First-principles data

| Formula | Symmetry | Method | Optical reflectivity R at 450 nm [%] | Optical reflectivity R at 550 nm [%] | Optical reflectivity R at 633 nm [%] | Optical reflectivity R at 650 nm [%] |
|---|---|---|---|---|---|---|
| Au1 Ga2 La1 | Cmcm, orthorhombic | r²SCAN | 58 | 59 | 60 | 60 |